First-principles data

Calculations on Hf2Ni2AlSb (I-42d) with DFT-PBEsol yield an elastic constant C44 of 79.90 GPa, a Poisson's ratio (Hill average) of 0.250, a longitudinal speed of sound in a polycrystal of 5.081 km/s, a transverse speed of sound in a polycrystal of 2.934 km/s and an elastic Debye temperature of 373.1 K.
With MACE-MPA-0 (machine-learned potential), we obtain for P substituting for S (site 1 of 2) in Zn2STe (R3m) (1 in 8) a substitution energy of 1.05 eV.
Calculations on a neutral Rh_Co center in Rh2CoAl4 (#123) (28-atom supercell, elemental reference states) with DFT-HSE06 (remark: doubtful: it includes the strain energy of another functional's geometry) yield a formation energy of -1.86 eV.
Calculations on a neutral V_Al center (13-fold site) in Ti6Ru7Al16 (#225) (29-atom supercell, elemental reference states) with DFT-r2SCAN yield a formation energy of 2.72 eV.
Calculations on a neutral V_In center in Zr2In (#194) (supercell of 36 atoms, under zirconium-rich conditions) with DFT-r2SCAN yield a formation energy of 2.05 eV.
Calculations on Ge substituting for Al (next to 4 Al, 4 Nb and 4 Ti) in Ti3NbMoAl3 (P4mm) (1 in 12) with DFT-PBEsol yield a substitution energy of -0.73 eV.
With DFT-HSE06, we obtain for a Se_Cl center in LiH3N3C3O3Cl (#160) (substitution level 1/4) a lattice constant a of 7.756 Å, a lattice constant c of 10.29 Å, a mean distance from the doped site to its 3 nearest neighbours of 2.163 Å and a change in volume per atom of 3.605 %.
Calculations on the (11-20) surface of LaCu2InO4 (P-3m1) (7.2 Å film) with DFT-r2SCAN yield an ionization energy of 4.12 eV.
Calculations on Ag substituting for Pt in PtPdGe4 (R-3m) (1 in 4) with vdW-DF-cx yield a density of states within about 0.4 eV of the Fermi level of 0.449 states/eV per atom.
Calculations on a Ga_Si center (site 3 of 5) in Ge2Si5C (#156) (substitution level 1/20) with DFT-PBEsol yield a lattice constant a of 3.701 Å, a lattice constant c of 12.40 Å, a mean distance from the doped site to its 4 nearest neighbours of 2.383 Å and a change in volume per atom of 0.158 %.
With vdW-DF2, we obtain for a neutral Co_i center in SrCo2Ga3 (#63) (24-atom supercell, elemental reference states) (remark: doubtful: it includes the strain energy of another functional's geometry) a formation energy of 2.75 eV.
With PET-OMat-S (machine-learned potential), we obtain for HfTiFe2Ir2Ga2 (#115) a volume of 14.2 Å³/atom.
With DFT-r2SCAN, we obtain for CsMgKTe2 (C2/m) a calculated band gap of 2.03 eV.
With DSH, we obtain for a neutral O_i center in SnGeSiO6 (#149) (27 atoms per supercell) a calculated widest gap near the Fermi level of 4.833 eV and a calculated gap between filled and empty levels of 4.833 eV.
With DFT-PBEsol, we obtain for the (100) surface of BaCuGe3 (I4mm) (6.8 Å film) a surface energy of 0.76 J/m2.
With DFT-r2SCAN, we obtain for YRhAu2 (I4/mmm) a lattice constant a of 4.010 Å, a lattice constant c of 9.040 Å, a density of 13.38 g/cm³, a mean distance to the nearest neighbour of 2.835 Å and a shortest distance between two atoms of 2.835 Å.
Calculations on a Sc_Ta center in Ta2Nb2Mn (#139) (substitution level 1/10) with r2SCAN+SOC yield a density of states within about 0.4 eV of the Fermi level of 0.932 states/eV per atom.
With DFT-PBEsol, we obtain for the (010) facet of InGa4P4As (#8) (5.9 Å thick) an electron affinity of 4.96 eV.
Calculations on CdMgHgZnS4 (C2) with DFT-PBEsol yield a hole mass (harmonic mean over directions) of 0.338 m_e and an energy of mixing from CdHg2ZnS4 and CdMg2ZnS4 in the C2 structure of 2.390 meV/atom.
Calculations on a Si_In center (site 3 of 3) in In3Ga3P2Sb4 (#8) (substitution level 1/9) with DFT-PBEsol yield a density of states within about 0.4 eV of the Fermi level of 0.140 states/eV per atom.
Calculations on a (100)-oriented slab of Sc2Ni6Si (~8 Å thick, indexed on the ordered crystal's axes, outermost Ni replaced by Co) with GAM yield a net magnetic moment of 0.40 μB/atom.
With sX-LDA, we obtain for the (010) facet of ordered Mg0.5Hg0.5S (#8) (8.2 Å thick) an electron affinity of 4.34 eV.
Calculations on LaBSiO5 stillwellite (#144) with DFT-HSE06 yield a calculated widest gap near the Fermi level of 7.086 eV and a calculated gap between filled and empty levels of 7.086 eV.
Calculations on the (110) facet of Nb2Ru3Al (#123) (6.6 Å thick) with DFT-r2SCAN (remark: doubtful) yield a density of states within about 0.2 eV of the Fermi level of 0.638 states/eV per atom.
Calculations on RuRh2Pd (R-3m) with HSE12 yield a density of states within about 0.2 eV of the Fermi level of 0.668 states/eV per atom and a mean Fermi velocity of 7.321 10⁵ m/s.
With DFT-r2SCAN, we obtain for CdSnAs2 (P-4m2) a lattice constant a of 4.280 Å and a lattice constant c of 6.190 Å.
Calculations on Ti2WRu (#123) with MACE-MPA-0 (machine-learned potential) yield a bulk modulus of 180 GPa.
With DFT-HSE06, we obtain for a neutral N interstitial in VW3CN3 (P3m1) (32-atom cell, from the pure elements) (remark: doubtful: it includes the strain energy of another functional's geometry) a formation energy of 2.98 eV.
With DFT-PBEsol, we obtain for a neutral Ga_Rh center (site 3 of 3) in Y6Rh5Ga (#12) (24 atoms per supercell) a density of states within about 0.4 eV of the Fermi level of 0.559 states/eV per atom.
Calculations on Ca substituting for Rb in RbBaBr3 (Pmmn) (1 in 6) with DFT-r2SCAN yield a net spin moment of the cell of 1 μB and a largest spin moment on one atom of 0.075 μB.
With DFT-r2SCAN, we obtain for the (010) facet of TiRh6Al5 (#65) (12.6 Å thick) a density of states within about 0.2 eV of the Fermi level of 0.377 states/eV per atom.
With r2SCAN+SOC, we obtain for Pd2AgSn (Fm-3m) a density of states within about 0.2 eV of the Fermi level of 0.370 states/eV per atom and a mean Fermi velocity of 9.698 10⁵ m/s.